According to DFT (LDA), ordered InAl0.5Ga0.5MgO4 (space group Pm) (remark: doubtful: it includes the strain energy of another functional's geometry) has an alloy formation enthalpy from the R3m parent compounds InGaMgO4 and InAlMgO4 of -0.466 meV per atom.